{"formula": "cubic NaReO3", "sg": "Pm-3m, cubic", "xc": "DFT-PBEsol", "V/N [Å3/atom]": 11}
{"formula": "ZrTi2S6", "sg": "P-31m", "xc": "DFT-r2SCAN", "V/N [Å3/atom]": 22}
{"formula": "trigonal Mg2SnCl6", "sg": "P-31m, trigonal", "xc": "r2SCAN+rVV10", "enthalpy of formation [eV/atom]": -1.8}
{"formula": "BiTh2N2", "sg": "I4/mmm", "xc": "DFT-r2SCAN", "mass density [g/cc]": 9.94, "E_hull (compound itself excluded from the hull) [meV per atom]": -171, "cohesive energy [eV/atom]": 6.47, "N(EF) [per eV per atom]": 0.16, "measured": "density = 10.3 g/cm³ (U2N2Sb type, body-centered tetragonal, X-ray density)"}
{"formula": "CsBiZr2O6", "sg": "P4/mmm", "xc": "DFT-PBE", "enthalpy of formation [eV/atom]": -2.5}
{"formula": "cubic PbHfF6", "sg": "Fm-3m, cubic", "xc": "DFT-r2SCAN", "ε_inf": 2.11, "frequency of the lowest Γ-point optical mode [1/cm]": -8, "maximum zone-center phonon frequency with LO-TO splitting [1/cm]": 624}
{"formula": "Mg2HgGa", "sg": "Fm-3m", "xc": "r2SCAN, from the optical spectrum", "plasma frequency ωp of the free electrons [eV]": 9.84}
{"formula": "tetragonal ScHf2Ti5N8", "sg": "I4/mmm, tetragonal", "xc": "DFT-PBEsol", "net magnetization [μB per atom]": 0.0}
{"formula": "monoclinic Na2CaSiS4", "sg": "Pc, monoclinic", "xc": "r2SCAN+rVV10", "calculated VBM–CBM gap [eV]": 3.4}
{"formula": "hexagonal Sr3Pd3GeP2", "sg": "P-62m, hexagonal", "case": "wavelength: 633, thickness: 10", "xc": "r2SCAN, for the best-conducting or the mean polarisation", "Epl of the lowest plasmon mode (best-conducting or average polarization) [eV]": 3.62}
{"formula": "K2O2", "sg": "Immm", "xc": "r2SCAN+rVV10", "mass density [g/cc]": 2.47, "E_hull (compound itself excluded from the hull) [meV per atom]": -98, "cohesive energy [eV/atom]": 3.11, "measured": "K2O2 (Cmce): density = 2.4 g/cm³"}
{"formula": "hexagonal BaLaNi2P2", "sg": "P6_3/mmc, hexagonal", "xc": "DFT-r2SCAN", "mass density [g/cc]": 6.12, "E_hull (compound itself excluded from the hull) [meV per atom]": 63, "cohesive energy [eV/atom]": 4.76, "N(EF) [per eV per atom]": 0.29}